Within r2SCAN with HSE06 band edges, a Se-on-Si antisite defect (Se$_\text{Si}$) in Ag$_2$BeSiSe$_4$ in I$\bar{4}$ (remark: further charges may be stable) is found to have a charge-state transition level (−/0) referenced to the VBM of 1.50 eV, a charge-state transition level (−/0) under the CBM of 0.94 eV, a charge-state transition level (2−/−) referenced to the VBM of 1.66 eV and a charge-state transition level (2−/−) under the CBM of 0.78 eV.